Calculated properties

Na2BaSi2O6 (P21) / r2SCAN meta-GGA / net spin moment 0.00 Bohr magnetons per atom